Calculated properties

Q: What does LAK on r2SCAN geometries give for a Zn atom (bonded to 5 O; 3.76 Å from the defect) at an O vacancy holding one H (charge -1; as H on metal; the missing O was bonded to 2 Ga and 2 Zn; nearest metals Zn at 1.3 Å, Zn at 1.6 Å, Ga at 2.3 Å, In at 2.8 Å and Ga at 3.2 Å) in InGaZnO₄ quenched into the amorphous state at 3 K ps⁻¹ (remark: such values missed their lab check; a learned potential made the glass; it may ionize in a larger cell; metals trap two of the electrons, and in HSE06 such forms are almost never as stable as charge +1)?
A: The ⁶⁷Zn quadrupole coupling constant (C_Q) is 13.0 MHz.